DFT results

Task: estimate the HSE06 result for Al₂AmBr₈ (P2/c).
Answer: calculated smallest direct gap 2.63 eV and calculated fundamental gap including spin–orbit effects 1.98 eV

Q: What does HSE06 give for Cs₂SrCuCl₆ (I4/mmm)?
A: The calculated smallest direct gap is 2.96 eV.

Task: estimate the HSE06 result for SrAs₂Se₄ (P1).
Answer: calculated smallest direct gap 1.68 eV and calculated fundamental gap including spin–orbit effects 1.45 eV

Task: estimate the HSE06 result for Tl2ReI4Cl2 (C2/m).
Answer: calculated smallest direct gap 2.07 eV

Q: What does HSE06 give for NpTe₂Br₂ (C2/m)?
A: The calculated smallest direct gap is 0.94 eV.

Task: estimate the r2SCAN result for HfOSe (P213).
Answer: calculated smallest direct gap 3.50 eV and calculated fundamental gap including spin–orbit effects 2.60 eV

Q: What does HSE06 give for PbPuF₆ (R3̄m)?
A: The calculated smallest direct gap is 3.84 eV.

Task: estimate the r2SCAN result for KHgInF₆ (P3̄1c).
Answer: calculated smallest direct gap 3.58 eV and calculated fundamental gap including spin–orbit effects 3.42 eV

Q: What does HSE06 give for Li₃GdP₂ (P3̄m1)?
A: The calculated smallest direct gap is 1.62 eV.

Q: What does HSE06 give for C6H4BrNO (P21/c)?
A: The calculated smallest direct gap is 4.08 eV and the calculated fundamental gap including spin–orbit effects is 4.08 eV.

Task: estimate the HSE06 result for CaZn(AsO₄)F (C2/c).
Answer: calculated smallest direct gap 5.52 eV and calculated fundamental gap including spin–orbit effects 5.33 eV

Task: estimate the HSE06 result for Ag₂Ru₂O₇ (C2/m).
Answer: calculated smallest direct gap 1.54 eV

Task: estimate the HSE06 result for Na₂Dy₂B₂TeO₁₀ (P2₁/c) (remark: 4f levels left out).
Answer: calculated smallest direct gap 5.05 eV, calculated fundamental gap including spin–orbit effects 5.00 eV and calculated smallest direct gap including spin–orbit coupling (SOC) 5.05 eV

Task: estimate the HSE06 result for YBiO₂S (P3m1).
Answer: calculated smallest direct gap 3.76 eV, calculated fundamental gap including spin–orbit effects 2.52 eV and calculated smallest direct gap including spin–orbit coupling (SOC) 3.00 eV

Q: What does HSE06 give for Tl₂PdCl₆ (Fm3̄m)?
A: The calculated smallest direct gap is 1.71 eV, the calculated fundamental gap including spin–orbit effects is 1.71 eV and the calculated smallest direct gap including spin–orbit coupling (SOC) is 1.71 eV.

Task: estimate the HSE06 result for CsKSnO₃ (C2/c).
Answer: calculated smallest direct gap 3.84 eV, calculated fundamental gap including spin–orbit effects 3.81 eV and calculated smallest direct gap including spin–orbit coupling (SOC) 3.84 eV

Q: What does HSE06 give for C2H14Cl2CuN10O14 (P-1)?
A: The calculated smallest direct gap is 4.36 eV.

Task: estimate the r2SCAN+rVV10 result for C₄H₈CuF₂N₂O₂ (P2₁/c).
Answer: calculated smallest direct gap 1.15 eV

Q: What does HSE06 give for KH2S4 (P1)?
A: The calculated smallest direct gap is 2.73 eV and the calculated fundamental gap including spin–orbit effects is 2.64 eV.

Q: What does HSE06 give for zinc(II) oxide (I4cm)?
A: The calculated smallest direct gap is 2.66 eV and the calculated fundamental gap including spin–orbit effects is 2.65 eV.
In the lab, ZnO (P63mc) shows a band gap of 3.3 eV (298 K). In the lab, ZnO (hexagonal) shows a band gap of 3.2 eV (300 K, direct).

Task: estimate the HSE06 result for Ba2Cu3VS6 (C2/c).
Answer: calculated smallest direct gap 1.66 eV and calculated fundamental gap including spin–orbit effects 1.55 eV

Task: estimate the GW (G₀W₀@r2SCAN) result for Na2PtO2 (Immm).
Answer: calculated smallest direct gap 3.90 eV, Z(VBM) 0.75, QP renormalization factor Z_CBM 0.81, calculated fundamental gap including spin–orbit effects 3.60 eV and calculated smallest direct gap including spin–orbit coupling (SOC) 3.79 eV

Q: What does HSE06 give for RbLaHgSe₃ (Cmcm)?
A: The calculated smallest direct gap is 2.24 eV, the calculated fundamental gap including spin–orbit effects is 2.10 eV and the calculated smallest direct gap including spin–orbit coupling (SOC) is 2.10 eV.

Q: What does HSE06 give for Cs₂SnGe₃O₉ (P6₃/m)?
A: The calculated smallest direct gap is 4.88 eV, the calculated fundamental gap including spin–orbit effects is 4.70 eV and the calculated smallest direct gap including spin–orbit coupling (SOC) is 4.87 eV.